Simulation summary

Formula  Case  Theory  Remark  Electric quadrupole coupling constant C_Q of the O-17 nucleus [MHz]
a-InGaZnO4  O atom (bonded to 2 In and 1 Ga at 1.85 to 2.24 Å), defect-free, melt-quenched sample 2  LAK on r2SCAN geometries  such values missed their lab check; a learned potential made the glass  4.98